DFT results

Zr₅TaAu₂ in P-4m2, #115 was studied in r²SCAN, where its theoretical density equals 10.57 g/cm3, its mean distance to the closest neighbouring atom equals 2.783 Å, its lattice constant a equals 5.450 Å, its unit-cell edge length c equals 5.451 Å and its average distance from the Ta site to its 2 nearest neighbors equals 2.725 Å.
Ba₂SF₂ in P-3m1, #164 was studied in r²SCAN, where its theoretical density equals 4.589 g/cm3, its mean distance to the closest neighbouring atom equals 2.769 Å, its lattice constant a equals 4.433 Å, its unit-cell edge length c equals 7.329 Å and its average distance from the Ba site to its 4 nearest neighbors equals 2.702 Å.
Within r²SCAN, Rh₂CdPb₃ in Fmmm, #69 is found to have a theoretical density of 11.12 g/cm3, a mean distance to the closest neighbouring atom of 2.831 Å, a lattice constant a of 6.384 Å, a cell length b of 9.309 Å, a unit-cell edge length c of 9.444 Å and an average distance from the Pb site to its 10 nearest neighbors of 3.101 Å.
Within r²SCAN, HfNb3C4 in Cmmm is found to have a theoretical density of 9.102 g/cm3, a mean distance to the closest neighbouring atom of 2.249 Å, a lattice constant a of 6.394 Å, a cell length b of 9.034 Å, a unit-cell edge length c of 3.192 Å and an average distance from the Nb site to its 6 nearest neighbors of 2.253 Å.